When a wurtzite-type Al₀.₆₇Sc₀.₃₃N(0001) capacitor with Ti-terminated TiN(111) electrodes at zero bias (8 cation planes thick, ordered alloy with zigzag chains of the rarer cation, rock-salt TiN strained to fit the film, abrupt single-domain model, with Hf in place of all the outermost cations at its top interface) is calculated with PBEsol on r2SCAN+rVV10 geometries (remark: not checked against measurements; the electrode is strained by up to 5.6%), the difference in average electron barrier height of the two interfaces (polarization up minus down) is -0.53 eV and the energy asymmetry between the polar states, E(P_up) − E(P_down) is -0.75 J m-2.